crystal	space group	case	functional	remark	result
wz-Al<sub>0.75</sub>Sc<sub>0.25</sub>N with Si and compensating vacancies on 6.25% and 2.08% of the cation lattice sites, respectively	-	0 GPa, Al<sub>32</sub>Sc<sub>12</sub>Si<sub>3</sub>N<sub>48</sub> quasirandom supercell, single configuration	DFT-r2SCAN	the same calculation in r2SCAN+rVV10 missed its lab check	ε<sub>xx</sub>^∞ (x ⊥ c) 4.78; electronic contribution-only relative permittivity ε<sub>∞</sub>,33, 3 ∥ c 5.00
tantalum heminitride	P-31m, trigonal	bound F–vacancy pair, with the vacancy on the Ta site,, F coordinated by 3 Ta and 3 N	DFT-r2SCAN	-	lowest of the three local vibrational mode energies of F (host atoms fixed) 36 meV; energy quantum of the second-highest of the three localised fluorine vibrations with the host held fixed 38 meV; energy of the highest of the three local vibrational modes of F in a frozen host lattice 58 meV
Si(111), with one H on each top Si atom	-	etch step (*Si)GeF3 + HF(g) → *SiH + GeF4(g) (HF breaking the last Ge-Si back bond), 1.15 nm² cell	transition-state theory on HSE06-D3(BJ)//r2SCAN+rVV10 with a ωB97M-V cluster correction	r2SCAN+rVV10 missed its lab check on barriers; a lower path may exist	log10(r/s⁻¹) for barrier crossing per vacant site from the gas at 1 Torr and 25 °C -30.1; log10(r/s⁻¹) for barrier crossing per vacant site from the gas at 1 Torr and 250 °C -16.1; log10(r/s⁻¹) for barrier crossing per vacant site from the gas at 1 Torr and 600 °C -8.5; base-10 logarithm of the first-order rate constant in s⁻¹ for reaction of the adsorbed reactant at 25 °C -25.4; base-10 logarithm of the first-order rate constant in s⁻¹ for reaction of the adsorbed reactant at 250 °C -9.5; base-10 logarithm of the first-order rate constant in s⁻¹ for reaction of the adsorbed reactant at 600 °C -1.0
W at the (20-21)[1-210] symmetric tilt grain boundary in hcp Ru	-	substituting for Ru, 1.39 solute atoms per nm²	PBEsol + Landauer transport	the same calculation in r2SCAN missed its lab check on pure metals' clean boundaries; may not be converged	added area-specific resistance vs. the undoped boundary 0.057 fΩ m²; RA product 0.529 fΩ m²; average electron reflection coefficient 44.2 %; specific Landauer conductance (per unit area) 0.8343 ×10¹⁵ S/m²
α-cristobalite SiO<sub>2</sub>(101) at a single-silanol coverage of 4.9 groups/nm²	-	etch step (*O)2(*S)SiF + HF(g) → (*O)2SiF2 + *SH (HF breaking the Si-S back bond; S in place of one of the site's O neighbours), 1.63 nm² supercell	r2SCAN+rVV10	not checked against measurements	energy change on adsorption of the intact reactant (negative if bound) -0.74 eV; reaction energy from separated reactants to product -0.20 eV
cubic gallium(III) arsenide	-	arsenic–gallium divacancy, charge +1, spin 1/2, about Cs symmetry, nucleus: As with 3 Ga at 2.41 to 2.44 Å, 3.63 Å from the atom with the most spin, mean of 2 alike	DFT-HSE06	sensitive to the k-mesh	C<sub>Q</sub>(⁷⁵As) -51.2 MHz; EFG asymmetry (V<sub>xx</sub> − V<sub>yy</sub>)/V<sub>zz</sub> 0.36; local spin population from Voronoi analysis 0.054 electrons; s-orbital spin population in the atom's PAW sphere 0.006 electrons; p-orbital spin population in the atom's PAW sphere 0.026 electrons; d-projected spin magnetization within the atom's PAW sphere 0.001 electrons
RhZrP	Pnma, orthorhombic	crystal structure from r2SCAN, cell edges b, a, c in order of increasing length	DFT-PBEsol	-	⟨v<sub>F</sub>⟩ 2.95 ×10⁵ m/s
wz-GaN:Mg,Nb with 4.17% Mg and 2.08% Nb as percentages of all cation sites	-	σ = 0, Ga<sub>45</sub>Mg<sub>2</sub>NbN<sub>48</sub> SQS (one configuration), homogeneous P reversal, wurtzite → h-BN-like → inverted wurtzite	r2SCAN+rVV10	this method missed its lab check; real films switch at far lower fields	intrinsic coercive field from the maximum slope of the switching path, forward 37.1 MV/cm; intrinsic E<sub>c</sub> from the steepest slope of the path (backward) 37.2 MV/cm